crystal  symmetry  theory  remark  formation energy [eV per atom]
PuOI  P4/nmm  MACE-MPA-0 (machine-learned potential)  doubtful: it includes the strain energy of another functional's geometry  -2.51